First-principles data

ωB97M-V/SMD//B3LYP-D4 gives acid hydrolysis of the Si–C bond in the low-k organosilicate cluster model Si(OSiH3)2(OH)-CH3 by aqueous H3O⁺ (reactants plus 3 explicit H2O, etchant conc. 1 M, dissociative mechanism) (remark: this method missed its lab check; probably too high, as the hydronium must stay beside the bond) a maximum Gibbs energy rise from the reactants or any minimum to a later transition state at 25 °C of 193.6 kJ/mol, a lg(k/s⁻¹) per bond from Eyring theory at 25 °C and c(etchant) = 1 mol/L of -21.1 and a base-10 logarithm of the second-order rate constant per bond in L/(mol·s) from the Eyring equation at 25 °C and infinite dilution of -21.1.
B3LYP-D4/C-PCM gives the sixth transition state in the aqueous cleavage of the Si-N bond of SiH(NH2)2-NHSiH3 (a cluster model of hydrogen-rich nitride or polysilazane) by acid hydrolysis with H3O⁺ (3 further explicit waters, etchant at 1 mol/L, associative path; at this point: Si-N breaks) an interatomic distance r(Si-N) for the bond to the departing group of 2.687 Å and a modulus of the imaginary frequency ωi of 68 cm^-1.
HSE06 (partly with r2SCAN force constants) + T-matrix and Boltzmann transport gives Ge on Al's site in zinc-blende AlAs in F-43m (charge +1, no free-carrier scattering, 1e20 defects/cm³) (remark: the same calculation in r2SCAN missed its lab check on dopants that give free carriers; the defect's scattering is probably a little low) a κ_lat at room temperature with the defect modeled as a pure force-constant perturbation of 80.8 W/m·K.
PBEsol on rescaled r2SCAN geometries gives a free-standing 0.18 nm thick (010) film of TiSi in Pnma (1 atomic layer, 300 K, current along [100]) (remark: not checked against measurements; partly reconstructed from the ideal cut; functionals differ widely on its moments) a width-normalised ballistic conductance for a chemical potential shift of -0.2 eV of 0.622 G₀/nm, a width-normalised ballistic conductance for a chemical potential shift of -0.1 eV of 0.288 G₀/nm, a width-normalised ballistic conductance for a chemical potential shift of +0.1 eV of 0.362 G₀/nm and a width-normalised ballistic conductance for a chemical potential shift of +0.2 eV of 1.80 G₀/nm.